DFT results

Within r²SCAN, Pb6SiO8 in F-43m is found to have a ρ of 7.70 g/cm3, an E_hull (compound itself excluded from the hull) of 20 meV/atom and an E_coh of 4.56 eV/atom.

Within r²SCAN, Ca2MgIrO6 in P21/c is found to have a ρ of 5.69 g/cm3, an E_hull (compound itself excluded from the hull) of -43 meV/atom and an E_coh of 5.32 eV/atom.